Q: What does r2SCAN give for LuNb5C6 (space group C2/m)?
A: The energy of formation is -0.7 eV per atom.

Task: estimate the HSE06 with spin-orbit coupling result for AlSiTe (space group R-3m).
Answer: excess of the least direct gap over the band gap by HSE06 with spin-orbit coupling 0.42 eV and narrowing of HSE06's band gap by spin-orbit coupling 0.06 eV

Q: What does Boltzmann equation in r2SCAN+U give for BiMnGaO5 (space group Pbam) (temperature: 300)?
A: The mean width of the phonons, as a share of their frequency, in r2SCAN+U at 300 K is 2.4 % and the share of the lattice thermal conductivity that is tunnelling between modes at 300 K by the Boltzmann equation in r2SCAN+U is 15.29 %.

Task: estimate the r2SCAN result for the (0001) face of Cr2BeSi3 (space group P3_112).
Answer: surface energy 1.7 J/m²

Task: estimate the r2SCAN+U+rVV10 result for Mg3Si2O5Cl4 (space group P31m).
Answer: energy of formation -2.6 eV per atom

Task: estimate the r2SCAN result for La2Si2O7 (space group C2/m).
Answer: energy of formation -3.4 eV per atom

Q: What does optB86b-vdW give for YGeTe4 (space group P4/nmm)?
A: The energy of formation is -0.7 eV per atom.

Task: estimate the Eliashberg theory (on r2SCAN's linear response, with PBEsol's spin-orbit correction) result for TaVB2 (space group Amm2) (spin-orbit: if heavy).
Answer: superconducting temperature by isotropic Eliashberg theory in r2SCAN, with any correction for spin-orbit coupling 0.0 K, superconducting temperature by anisotropic Eliashberg theory in r2SCAN, with any correction for spin-orbit coupling 0.0 K, electron-phonon coupling λ 0.22, logarithmic mean energy of the phonons that couple 35.8 meV, Sommerfeld coefficient γ in r2SCAN, with any correction for spin-orbit coupling 2.89 mJ/(mol K²) and product of λ and the phonons' mean square energy in r2SCAN, with any correction for spin-orbit coupling 439 meV²